First-principles data

Pt5Zn2Ga (Pbam) / DFT (r2SCAN) / real part of the relative permittivity at 633 nm -14 / absorptive part ε$_{2}$ of the complex permittivity for 633 nm light 29
Ca1 Hf2 N6 Zr3 (C2/m) / DFT (r2SCAN) / real part of the relative permittivity at 633 nm -8.5 / absorptive part ε$_{2}$ of the complex permittivity for 633 nm light 2.4